KNa2P in Fm-3m, cubic; PET-OMat-S (machine-learned potential); formation energy from the elements -0.3 eV per atom
LaZrGe in P4/nmm, tetragonal; r²SCAN; formation energy from the elements -0.7 eV per atom
NaRbS in P42/mmc, tetragonal; r²SCAN; formation energy from the elements -1.1 eV per atom
B5N4P in Imm2, orthorhombic; PET-OMat-S (machine-learned potential); formation energy from the elements -0.8 eV per atom
Ba3Cd2Sb4 in C2/m; AM05; formation energy from the elements -0.8 eV per atom
CaYAgSSe2 in Cmcm; PET-MAD-S 1.6+D3(BJ) (machine-learned potential); formation energy from the elements -1.8 eV per atom
VNbGe4 in C2/m; GGA-PBEsol; formation energy from the elements -0.3 eV per atom
Sn11C in P3m1, trigonal; r²SCAN+SOC; formation energy from the elements 0.3 eV per atom
Cs2RbK3At6 in Cm, monoclinic; optB88-vdW; formation energy from the elements -1.6 eV per atom
ScZn2Sb in I4/mmm, tetragonal; rev-vdW-DF2 (remark: doubtful: it includes the strain energy of another functional's geometry); formation energy from the elements -0.3 eV per atom
Ta2WVC4 in Pmm2, orthorhombic; GGA-PBEsol; formation energy from the elements -0.2 eV per atom
ordered chalcopyrite ZnSnP2; optB88-vdW (remark: doubtful: it includes the strain energy of another functional's geometry); formation energy from the elements -0.2 eV per atom; vs lab value: formation enthalpy -86.6 kJ/mol
PbSeS in Pmn21; GGA-PBEsol; formation energy from the elements -0.3 eV per atom
YScIn2N4 in P4mm; LDA (remark: doubtful: it includes the strain energy of another functional's geometry); formation energy from the elements -1.3 eV per atom
LiTaOsPb in F-43m; RPA@r²SCAN; formation energy from the elements 0.0 eV per atom
GaPOSeS2 in P1, triclinic; r²SCAN+D3(BJ) (remark: doubtful: it includes the strain energy of another functional's geometry); formation energy from the elements -0.9 eV per atom